Formula	Symmetry	Case	Functional	Remark	Adsorption energy per N atom (against ½ N2, negative if bound, without zero-point energy) [eV]
cubic Ir	Fm-3m	free-standing (111) nanofilm (thickness 1.78 nm), slab of 8 atomic layers, ordered N adlayer (7.8 atoms/nm²) on the top surface	PBEsol on rescaled r²SCAN geometries	not checked against measurements	0.04
cubic AlRu	Pm-3m	free-standing (100) nanofilm (thickness 1.04 nm), 7 atomic layers, Al-terminated on both sides, ordered N adlayer of 5.6 atoms/nm² on the top surface	PBEsol on rescaled r²SCAN geometries	not checked against measurements	-0.05
cubic Rh	Fm-3m	free-standing (100) nanofilm (thickness 0.76 nm), slab of 4 atomic layers, ordered N adlayer (6.9 atoms/nm²) on the top surface	DFT (r2SCAN)	not checked against measurements; for the clean film: magnetic here, unlike the bulk, perhaps spuriously	-0.72
cubic Mo	Im-3m	free-standing (110) nanofilm (thickness 2.9 nm), slab of 13 atomic layers, ordered N adlayer (7.1 atoms/nm²) on the top surface	PBEsol on rescaled r²SCAN geometries	not checked against measurements	-1.72
CoSi2	Fm-3m	free-standing 1.23 nm thick (111) film, 12 atomic layers, both faces Si-terminated and cut 0.77 Å above the next Co layer, with 8.2 N atoms/nm² adsorbed in an ordered layer on the top face	RPBE on rescaled r²SCAN geometries	not checked against measurements	1.49
NiAl	Pm-3m	free-standing 1.82 nm thick (110) film, 9 atomic layers, with 8.6 N atoms/nm² adsorbed in an ordered layer on the top face	DFT (r2SCAN)	not checked against measurements; the adsorbed layer is unstable against desorbing as molecules	0.35
tetragonal Al2Cu	I4/mcm	free-standing (110) nanofilm (thickness 0.57 nm), 5-layer slab, Al-terminated on both sides, outermost Al–Al interlayer spacing 1.35 Å before relaxation, ordered N adlayer on the top surface at 4.9 atoms/nm²	RPBE on rescaled r²SCAN geometries	not checked against measurements	-0.53
NiSi	Pnma	free-standing 0.77 nm thick (100) film, 12 atomic layers, both faces Si-terminated and cut 0.87 Å above the next Ni layer, with 5.4 N atoms/nm² adsorbed in an ordered layer on the top face	RPBE on rescaled r²SCAN geometries	not checked against measurements; partly reconstructed from the ideal cut	0.16